DFT results

(O2)_i in amorphous In–Ga–Zn–O (In:Ga:Zn = 1:3:6), charge -2, as a peroxide ion, with O bonded to Ga at 1.90 Å, In at 2.31 Å, and O bonded to Zn at 1.97 Å, In at 2.44 Å by DFT-r2SCAN (remark: a learned potential made the glass) -> O-O bond length 1.501 Å, highest harmonic wavenumber of the defect's atoms, with the host held 825 cm-1, mean Bader charge of that O -0.71 e
β-Ga2O3 [C2/m], C on Ga's site, tetrahedral Ga site, charge +1, C relaxed off the site, no free-carrier scattering, averaged over directions by r2SCAN + T-matrix and Boltzmann transport (remark: this method missed its lab check on dopants that give free carriers; the defect's scattering is probably a little low) -> threshold defect concentration (lowering the lattice thermal conductivity at 300 K by 10%) 4.2e+19 cm⁻³, threshold defect concentration (lowering the lattice thermal conductivity at 300 K by 50%) 6.8e+20 cm⁻³
La(OH) + O channel of gas-phase LaO(OH) dissociation by ωB97M-V//ωB97X-D3(BJ) (remark: not checked against measurements) -> bond dissociation energy at 0 K 7.12 eV
intermediate in the aqueous oxidation of the Ga-As bond of Ga(OH)2(H2O)-AsH2 (a cluster model of GaAs) by H2O2, no further explicit waters, etchant at 1 mol/L, multistep oxidation; at this point: with the bond whole and a new group other than water on the metal by B3LYP-D4/C-PCM -> Ga-As distance (bond to the leaving group) 2.424 Å
the reaction Ru(EtCp)2* → Ru(cyclo[C(CHCH3)CHCHCHCH])(EtCp)* + H* on Ru(0001) precovered with 5.0 O per nm², 1.59 nm² cell by harmonic transition-state theory on optB88-vdW//rev-vdW-DF2 (remark: the same calculation in rev-vdW-DF2 missed its lab check on clean surfaces' barriers; the barrier may be too high, as the path starts above the reactants' lowest state; may be too fast, as any rise to the separated fragments isn't counted) -> log10 of the forward rate constant in s⁻¹ (200 °C) 5.2, log10 of the forward rate constant in s⁻¹ (300 °C) 6.5, log10 of the forward rate constant in s⁻¹ (400 °C) 7.5
Br/Si(001)-(2×1), Br-covered everywhere but the reaction site, reaction SiH3CH3(g) → SiH2CH3* + H* (dissociative adsorption) at the two atoms of one dimer (bare Si and bare Si), 2.36 nm² supercell by transition-state theory on rev-vdW-DF2//r2SCAN+rVV10 (remark: r2SCAN+rVV10 missed its lab check on barriers) -> log10 of the rate of crossing the barrier in s⁻¹ (from the gas at 1 Torr, per free site, 400 °C) 3.9, log10 of the rate of crossing the barrier in s⁻¹ (from the gas at 1 Torr, per free site, 600 °C) 3.4, log10 of the rate of crossing the barrier in s⁻¹ (from the gas at 1 Torr, per free site, 800 °C) 3.1, log10 of the rate of crossing the barrier in s⁻¹ (from the gas at 1 Torr, per free site, 1000 °C) 2.9, log10 of the rate constant of crossing the barrier in s⁻¹ (from the adsorbed state, 400 °C) 10.3, log10 of the rate constant of crossing the barrier in s⁻¹ (from the adsorbed state, 600 °C) 10.8
low-density a-SiO2, reaction Si-O + H2O → Si-OH + H-O of one molecule with one Si-O bond, for cleavage of one 1.63 Å bond chosen for its low transition- and final-state energies, with attack on Si bound to 4 O and the leaving O bridging 2 Si at 160° by transition-state theory on r2SCAN+rVV10 (remark: not checked against measurements; the glass is a bond-switching model; no tunnelling or back reaction) -> log10 of the prefactor in s⁻¹ (including the zero-point term, 25 °C) 14.5, log10 of the rate constant in s⁻¹ (once the molecule is beside the bond, 400 °C) 5.8, log10 of the rate per bond in s⁻¹ (in equilibrium with the gas at 1 bar, 400 °C) 1.5, log10 of the prefactor in s⁻¹ (including the zero-point term, 400 °C) 13.4, log10 of the rate constant in s⁻¹ (once the molecule is beside the bond, 900 °C) 8.7, log10 of the rate per bond in s⁻¹ (in equilibrium with the gas at 1 bar, 900 °C) 3.1
gas-phase DI process e⁻ + Mo(C4H6)(CO) → 2e⁻ + Mo(C4H6)⁺ + CO, ligand: butadiene by B2GP-PLYP-D3(BJ)//ωB97X-D3(BJ) (remark: not checked against measurements) -> thermochemical threshold energy at 0 K 8.18 eV
isolated neutral Lu–Bi atom pair, unrestricted formalism, lowest electronic state obtained by scalar-relativistic LDA (remark: unlike r2SCAN's) -> net number of unpaired spins (1.4 Å apart) 0.00
amorphous-phase InGaZnO4, O atom (neighbours Zn at 1.96 Å (which has 4 O), In at 2.10 Å (6 O), In at 2.11 Å (6 O), Zn at 2.25 Å (5 O)), quenched sample no. 8, free of defects, convolved with a 1 eV broadening function, energies calibrated on the observed peak of ZnO by r2SCAN with a full core hole (remark: such values missed their lab check; a learned potential made the glass) -> onset of the O K-edge absorption (where the cross-section reaches 0.25 Mb) 531.55 eV, centroid of the O K-edge absorption (over 528 to 548 eV) 538.81 eV, peak energy of the O K-edge absorption (1st of 4 peaks) 533.5 eV, peak energy of the O K-edge absorption (2nd of 4 peaks) 538.4 eV, peak energy of the O K-edge absorption (3rd of 4 peaks) 541.7 eV, peak energy of the O K-edge absorption (4th of 4 peaks) 544.7 eV
bare Cu(111), reaction HfCp2Cl2 → Hf(C5H5)2Cl* + Cl* (HfCp2Cl2 = dichlorobis(cyclopentadienyl)hafnium) at a full inhibitor layer of butanethiol (bound by BuSH → C4H9S* + ½ H2; 6.1 per nm²), less one molecule per cell,, 1.48 nm² cell, gas at 10 Pa by transition-state theory on rev-vdW-DF2//r2SCAN+rVV10 (remark: not checked against measurements; a product has no bond to the surface, and might desorb; a surface atom is drawn up, over an unknown barrier; an unconfirmed saddle; its electronic state is in doubt; the inhibitors move aside, over an unknown barrier; the product can fall back, so it assumes a further step that takes 1 s; with estimated vibrations) -> log10 of the net rate per site in s⁻¹, ignoring competing reactions (150 °C) -27.2, log10 of the net rate per site in s⁻¹, ignoring competing reactions (250 °C) -24.6, log10 of the net rate per site in s⁻¹, ignoring competing reactions (350 °C) -22.8
isolated neutral Cr–Te atom pair, lowest state found, referenced to the free atoms by scalar-relativistic Hartree-Fock (remark: not checked against measurements) -> interaction energy (1.3 Å apart) 51.73 eV, interaction energy (1.4 Å apart) 34.74 eV, interaction energy (1.5 Å apart) 23.61 eV, interaction energy (1.6 Å apart) 16.14 eV, interaction energy (1.8 Å apart) 7.233 eV, interaction energy (2 Å apart) 2.624 eV
wurtzite AlN with Zn on 4.17% of the cation sites and Sn on 4.17% of the cation sites, stress-free, one quasi-random Al44Zn2Sn2N48 cell, single domain by r2SCAN+rVV10 (remark: this method missed its lab check) -> piezoelectric constant d33 5.2 pm/V, piezoelectric constant d31 -2.2 pm/V, piezoelectric constant d15 -3.0 pm/V, piezoelectric constant d33,f of a clamped film (along c) 3.98 pm/V
vapor-phase ligand metathesis of SiBr4 with AlH(CH3)2 giving SiHBr3 and Al(CH3)2Br by PBE0-D3(BJ)//ωB97X-D3(BJ) (remark: not checked against measurements) -> transition-state enthalpy at 298 K (relative to the separated reactants, singlet path, step 1 of 2) -12.7 kJ/mol
cubic diamond (C), nitrogen substitutional, charge state +1, free-carrier scattering neglected, defect concentration 1 × 10²⁰ cm⁻³, T = 300 K, RTA by HSE06 (partly with r2SCAN force constants) + T-matrix and Boltzmann transport (remark: the same calculation in r2SCAN missed its lab check on dopants that give free carriers) -> phonon frequency (below which 50% of the heat is carried) 12 THz, phonon mean free path (below which 50% of the heat is carried) 670 nm
4H-CSi, oxygen on the carbon site neighboring carbon on the silicon site, lowest-energy structure taken separately for each charge by DD-r2SCAN (remark: not checked against measurements) -> relaxation volume (charge +1, Fermi level at the valence band top) -8.0 Å³, relaxation volume (charge +1, Fermi level at the conduction band bottom) -7.5 Å³, slope of the formation energy with tensile biaxial strain in the (001) plane (charge +1, Fermi level at the valence band top) 100 meV/%, slope of the formation energy with tensile strain under uniaxial stress along [100] (charge +1, Fermi level at the valence band top, minimum over orientations) -22 meV/%, slope of the formation energy with tensile strain under uniaxial stress along [100] (charge +1, Fermi level at the valence band top, maximum over orientations) 164 meV/%
polar orthorhombic (Pca21) Hf0.5Zr0.5O2 with Cr on 18.8% of the cation sites and compensating vacancies on 4.69% of the O sites, stress-free, one quasi-random Hf13Zr13Cr6O61 cell by r2SCAN+rVV10 (remark: not checked against measurements; the cell is held, and may deform if free) -> mean optical permittivity 5.00
MgO [Fm-3m], sheared along [-1-12] on (111), cell otherwise free to relax by DFT-r2SCAN -> lowest phonon frequency (over a small supercell's wavevectors without the translations, negative if imaginary, at 14% shear strain) 2.70 THz
wurtzite OZn, tantalum on the zinc site, charge state +3, free-carrier scattering neglected, defect concentration 1 × 10²⁰ cm⁻³ by r2SCAN + T-matrix and Boltzmann transport (remark: this method missed its lab check on dopants that give free carriers; the defect's scattering is probably a little low) -> mean phonon-defect scattering rate (1.5 THz) 69 ns⁻¹, mean phonon-defect scattering rate (2 THz) 46 ns⁻¹, mean phonon-defect scattering rate (3 THz) 120 ns⁻¹, mean phonon-defect scattering rate (4 THz) 110 ns⁻¹
aqueous cleavage of the Si-O bond of Si(OSi(OH)3)2F-OSi(OH)3 (a cluster model of SiO2) by water (helped by H3PO4), associative pathway, 3 additional explicit waters, etchant concentration 1 mol/L by r2SCAN-D4/SMD//B3LYP-D4 (remark: this method missed its lab check) -> Gibbs energy of the reactant complex relative to the separated reactants (25 °C) -3.9 kJ/mol, Gibbs energy of the first intermediate relative to the separated reactants (adduct, 25 °C) 47.7 kJ/mol, Gibbs energy of the second intermediate relative to the separated reactants (adduct, 25 °C) 57.3 kJ/mol, Gibbs energy of the third intermediate relative to the separated reactants (adduct, 25 °C) 51.5 kJ/mol, Gibbs energy of the fourth transition state relative to the separated reactants (Si-O breaks, 25 °C) 52.9 kJ/mol, Gibbs energy of the product complex relative to the separated reactants (25 °C) 24.9 kJ/mol
V_O near the Al2O3/Ge(001) interface, 3.5 Å inside amorphous Al2O3 from interface 1 between Al2O3 and the upper (001) surface of Ge, 3-fold Al-coordinated site by DFT-r2SCAN (remark: one site in one model; one charge is only metastable; includes a wider rearrangement of the stack; not converged with the cell's size; a lower structure may be missing; the same calculation in HSE06 missed its lab check) -> transition level above valence band of Ge (+2/+1) 2.08 eV, transition level above valence band of Ge (+2/0) 1.28 eV
amorphous Si3N4, surface groups: 4.3 NH2/nm² + 4.3 NH/nm², reaction [C11H19O2]* + Hf(NMe2)4 → NMe2* + [C11H19O2]Hf(NMe2)3 (Hf(NMe2)4 = tetrakis(dimethylamido)hafnium) at a full inhibitor layer of 2,2,6,6-tetramethyl-3,5-heptanedione (enol) (bound by Hthd + NH2* → C11H19O2* + NH3; 1.7 per nm²), less one molecule per cell,, 1.16 nm² supercell, gas pressure 10 Pa by transition-state theory on ωB97M-V//r2SCAN+rVV10 (remark: not checked against measurements; from a constrained structure, not a true saddle; its edge-sharing tetrahedra may be unusually reactive; one patch of a glass that a learned potential made; other bonds change too; the reference layer relaxed to a lower form; the slab has a lower form; with estimated vibrations) -> log10 of the rate constant of the reaction from the adsorbed state in s⁻¹ (250 °C) -44.0
cell of 16 MgO formula units in the NaCl structure with 2 Be substituting for Mg, one quasi-random supercell, (111)-oriented film, +2% epitaxial strain, P1 symmetry by DFT-PBEsol (remark: not checked against measurements) -> lowest zone-center optical phonon (32-atom cell, no LO-TO splitting) 183 cm-1, highest zone-center optical phonon (32-atom cell, no LO-TO splitting) 862 cm-1
reaction of SiF3(CH(SiH3)2) with HF in water to yield SiF4 and SiH3(CH2SiH3), 1 mol dm⁻³ in pure water, undissociated forms, no explicit solvent by r2SCAN-D4/SMD//B3LYP-D4 (remark: checked against only a few measurements; the continuum hydrates HF too weakly) -> Gibbs energy of reaction at 25 °C -102.7 kJ/mol
Ga12PdY4 [Im-3m], r2SCAN-optimized geometry by r2SCAN + SOC + Boltzmann transport with a constant mean free path (remark: the same calculation in r2SCAN missed its lab check) -> ordinary weak-field Hall coefficient at 295 K (negative if electron-like) 8.06 ×10⁻¹⁰ m³/C
amorphous In-Ga-Zn-O (In:Ga:Zn = 4:2:3), O atom (bonded to 2 In and 1 Ga at 1.82 to 2.13 Å), quenched, defect-free, sample ID 1 by r2SCAN with semicore states (remark: such values missed their lab check; a learned potential made the glass) -> quadrupole coupling C_Q of ¹⁷O 4.91 MHz
P in place of one Pt atom 4.0 Å below the Si-terminated PtSi(011) surface, axes b < a < c by RPBE on rescaled rev-vdW-DF2 geometries (remark: the same calculation in rev-vdW-DF2 missed its lab check on pure metals) -> substitution energy (P taken from gaseous PH3 minus 3/2 H2, Pt returned to solid Pt) 2.71 eV
bare TiN(100), reaction [C2H3O2]* + Mo(C6H6)2 → [C2H3O2]Mo(C6H6)* + C6H6 at a full inhibitor layer of acetic acid (bound by AcOH → C2H3O2* + ½ H2; 5.6 per nm²), less one molecule per cell,, 1.78 nm² cell, gas at 10 Pa by transition-state theory on rev-vdW-DF2//r2SCAN+rVV10 (remark: not checked against measurements; its electronic state is in doubt; with estimated vibrations) -> Arrhenius activation energy of desorption of the gaseous product (250 °C) 0.29 eV, log10 of the rate constant of desorption of the gaseous product in s⁻¹ (250 °C) 13.0
reaction [Al(H2O)6]³⁺ + C4H4O6²⁻ ⇌ [Al(C4H4O6)(H2O)4]⁺ + 2 H2O in aqueous solution, ligand, in any protonation state: L-tartrate by PBE0-D3(BJ)/SMD//B3LYP-D4 with no outer waters (remark: the same calculation in ωB97M-V/SMD missed its lab check; the method's mean absolute error on like measurements is 8.8 log units) -> log10 of the binding constant at 25 °C 20.3
W(110) (clean surface), reaction [CH3O3S]* + HfCl4 → Cl* + [CH3O3S]HfCl3* at a full inhibitor layer of methanesulfonic acid (bound by MeSO3H → CH3SO3* + ½ H2; 6.1 per nm²), less one molecule per cell,, surface cell area 1.48 nm² by r2SCAN+rVV10 (remark: an unconfirmed saddle) -> reacting Hf-O distance at the transition state 3.74 Å, reacting Hf-Cl distance at the transition state 3.14 Å, reacting Cl-W distance at the transition state 2.94 Å
(NH2 + H)/AlN(10-10) at a coverage of one NH2 on each surface Al and one H on each surface N, reaction NH2* + aniline → NHPh* + NH3 (surface group's replacement), cell area 0.93 nm² by RPBE//r2SCAN+rVV10 (remark: not checked against measurements; a lower path may exist; includes a rearrangement after desorption) -> overall barrier (largest rise from any state to a later one, desorption included) 2.35 eV
aqueous [BF2(OH)-OH]⁻, before any attack on the bond shown by the dash by B3LYP-D4/C-PCM -> B-O distance (bond to the leaving group) 1.444 Å